Within r²SCAN, KNaCdSe2 (space group I-4m2) is found to have a volume of 28.3 Å³/atom. MgCd$_2$Zn$_2$Te$_5$ (space group R3m, rhombohedral) was studied in GGA-PBEsol, where its bulk modulus equals 43 GPa. magnesite (MgCO3) (space group R-3c) (-1.5% biaxial strain in the (0001) plane) was studied in GLLB-SC, where its electron effective mass equals 1.75 m_e. Within r²SCAN, Mg$_4$Zn$_2$S$_3$Se$_3$ (space group P3m1, trigonal) (on the lattice of Cd4Zn2S3Se3) is found to have a lowest optical phonon at the zone centre (negative if imaginary) of 33.63 cm⁻¹. Within HISS, Rb$_3$WO$_3$F$_3$ (space group R3, rhombohedral) is found to have a calculated band gap of 7.13 eV. AlB$_3$P$_4$ (space group R3m, rhombohedral) was studied in r²SCAN (remark: doubtful: the gap is so narrow that the bands may be crossed or inverted), where its calculated smallest direct gap equals 1.641 eV. Cs$_2$H$_4$AsP (space group Imm2, orthorhombic) was studied in r²SCAN, where its mean distance from P to its 2 nearest neighbours equals 1.432 Å. SrAgSi$_3$ (space group I4mm, tetragonal) (+2.4% biaxial strain in the (110) plane, other dimensions held) was studied in HSE, where its calculated band gap equals 0.00 eV.